First-principles data

ordered Ga₀.₁₂₅Al₀.₈₇₅N (space group No. 8), Liᵢ, ordered alloy | HSE | shortest Li–N bond length, q = +1: 1.93 Å